Calculated properties

Task: estimate the PBEsol result for GaMg3Sr [P4/nmm].
Answer: ρ 3.04 g/cm³ and DOS(E_F) 0.35 per eV per atom

Task: estimate the r2SCAN result for γ-N3Nb4 [I4/mmm].
Answer: ρ 8.25 g/cm³, energy relative to competing phases 80 meV atom⁻¹, cohesive energy per atom 6.86 eV per atom and DOS(E_F) 0.35 per eV per atom
Measurements on NbN0.75 (alloy, γ, I4/mmm) find a density of 8.32 g/cm³ (pycnometric).

Q: What does r2SCAN give for P2Sn2Sr [R-3m]?
A: The ρ is 4.91 g/cm³, the energy relative to competing phases is -21 meV atom⁻¹, the cohesive energy per atom is 3.62 eV per atom and the DOS(E_F) is 0.02 per eV per atom.

Q: What does r2SCAN+rVV10 give for ordered Cs0.5Li0.5I [Cmc21]?
A: The ρ is 4.14 g/cm³, the energy relative to competing phases is 4 meV atom⁻¹ and the cohesive energy per atom is 2.91 eV per atom.